Calculated properties

formula & system & functional & remark & vertical level above valence band (charge -1 to 0) [eV] & vertical level below conduction band (charge -1 to 0) [eV] \\
\hline
amorphous Al2SiO5 & Cu on Al's site, mean over sites & hybrid DFT (HSE06) & this method missed its lab check; a learned potential made the glass; HSE06 spreads holes too much in silica; only 3 of 6 sites gave a value & 0.41 & 5.32 \\